Simulation summary

[DFT-r2SCAN] Ba6O5F (#12): electronic DOS in a window of about ±0.4 eV centered on the Fermi energy = 0.182 states/eV per atom
[WC] ordered CaMg0.5Zn0.5Bi2 (#119), neutral O interstitial defect (O_i), 32-atom cell: electronic DOS in a window of about ±0.4 eV centered on the Fermi energy = 0.222 states/eV per atom
[HISS] Ni3Pt4CoSi4 (#6), neutral H interstitial defect (H_i), 24-atom cell: electronic DOS in a window of about ±0.4 eV centered on the Fermi energy = 0.138 states/eV per atom
[DFT-HSE06] ordered Ta0.5Nb0.5VN2 (#187): electronic DOS in a window of about ±0.4 eV centered on the Fermi energy = 0.190 states/eV per atom